DFT results

According to r2SCAN, orthorhombic Y<sub>2</sub>Co<sub>2</sub>Zn (Immm, no. 71) has a bare Drude plasma energy of 3.75 eV, a lowest bare plasma energy over all polarisations of 3.13 eV, a lowest plasmon excitation energy of 13.09 eV, a −ε<sub>1</sub>/ε<sub>2</sub> at 633 nm of 0.00, a solar absorptance at zero transmittance of 44 % and a T<sub>lum</sub> (film thickness 10 nm) of 25 %.
According to r2SCAN, tetragonal LaPd<sub>2</sub>PtSi (P4mm, no. 99) has a bare Drude plasma energy of 4.42 eV, a lowest bare plasma energy over all polarisations of 3.79 eV, a lowest plasmon excitation energy of 12.56 eV, a −ε<sub>1</sub>/ε<sub>2</sub> at 633 nm of 0.21, a solar absorptance at zero transmittance of 42 % and a T<sub>lum</sub> (film thickness 10 nm) of 32 %.
According to r2SCAN, orthorhombic TiTaMo<sub>4</sub> (Cmmm, no. 65) has a bare Drude plasma energy of 6.41 eV, a lowest bare plasma energy over all polarisations of 5.15 eV, a lowest plasmon excitation energy of 10.96 eV, a solar absorptance at zero transmittance of 36 %, a T<sub>lum</sub> (film thickness 10 nm) of 15 % and a bandwidth of hyperbolic dispersion of 0.00 eV.
According to r2SCAN, Sc6Ni2In (Immm) has a bare Drude plasma energy of 1.44 eV, a lowest bare plasma energy over all polarisations of 1.29 eV, a lowest plasmon excitation energy of 13.23 eV, a −ε<sub>1</sub>/ε<sub>2</sub> at 633 nm of 0.15, a solar absorptance at zero transmittance of 44 % and a T<sub>lum</sub> (film thickness 10 nm) of 30 %.
According to r2SCAN, trigonal Li<sub>3</sub>Cu<sub>4</sub>Ga<sub>2</sub> (P-3m1, no. 164) has a bare Drude plasma energy of 7.58 eV, a lowest bare plasma energy over all polarisations of 6.26 eV, a lowest plasmon excitation energy of 13.84 eV, a −ε<sub>1</sub>/ε<sub>2</sub> at 633 nm of 4.2, a solar absorptance at zero transmittance of 17 % and a T<sub>lum</sub> (film thickness 10 nm) of 53 %.
At the r2SCAN level, Sc2Pd4In3 (P-3m1) shows a bare Drude plasma energy of 4.56 eV, a lowest bare plasma energy over all polarisations of 3.69 eV, a lowest plasmon excitation energy of 11.93 eV, a −ε<sub>1</sub>/ε<sub>2</sub> at 633 nm of 0.18, a solar absorptance at zero transmittance of 43 % and a T<sub>lum</sub> (film thickness 10 nm) of 38 %.
According to r2SCAN, tetragonal La<sub>2</sub>Pt<sub>3</sub>AuSi<sub>4</sub> (P-4m2, no. 115) has a bare Drude plasma energy of 4.82 eV, a lowest bare plasma energy over all polarisations of 3.44 eV, a lowest plasmon excitation energy of 15.59 eV, a solar absorptance at zero transmittance of 45 %, a T<sub>lum</sub> (film thickness 10 nm) of 33 % and a bandwidth of hyperbolic dispersion of 0.00 eV.
According to r2SCAN, orthorhombic MgCu<sub>6</sub>Zn<sub>5</sub> (Cmmm, no. 65) has a bare Drude plasma energy of 8.31 eV, a lowest bare plasma energy over all polarisations of 7.93 eV, a lowest plasmon excitation energy of 2.44 eV, a transparency bandwidth above the plasmon resonance of 0.00 eV, a −ε<sub>1</sub>/ε<sub>2</sub> at 633 nm of 7.2 and a solar absorptance at zero transmittance of 18 %.
At the r2SCAN level, orthorhombic MgPd<sub>2</sub>As (Pnma, no. 62) shows a bare Drude plasma energy of 2.84 eV, a lowest bare plasma energy over all polarisations of 2.16 eV, a lowest plasmon excitation energy of 16.04 eV, a solar absorptance at zero transmittance of 48 %, a T<sub>lum</sub> (film thickness 10 nm) of 31 % and a bandwidth of hyperbolic dispersion of 0.00 eV.
According to r2SCAN, Sc8Ni2Ir (C2/m) has a bare Drude plasma energy of 1.83 eV, a lowest bare plasma energy over all polarisations of 1.34 eV, a lowest plasmon excitation energy of 13.19 eV, a solar absorptance at zero transmittance of 49 %, a T<sub>lum</sub> (film thickness 10 nm) of 28 % and a bandwidth of hyperbolic dispersion of 0.00 eV.
According to r2SCAN, orthorhombic La<sub>2</sub>In<sub>3</sub>Ga (Pmm2, no. 25) has a bare Drude plasma energy of 3.50 eV, a lowest bare plasma energy over all polarisations of 3.06 eV, a lowest plasmon excitation energy of 11.86 eV, a solar absorptance at zero transmittance of 50 %, a T<sub>lum</sub> (film thickness 10 nm) of 31 % and a bandwidth of hyperbolic dispersion of 0.00 eV.
At the r2SCAN level, orthorhombic Sc<sub>2</sub>HfPd<sub>5</sub> (Pbam, no. 55) shows a bare Drude plasma energy of 3.72 eV, a lowest bare plasma energy over all polarisations of 3.33 eV, a lowest plasmon excitation energy of 10.32 eV, a −ε<sub>1</sub>/ε<sub>2</sub> at 633 nm of 0.01, a solar absorptance at zero transmittance of 42 % and a T<sub>lum</sub> (film thickness 10 nm) of 31 %.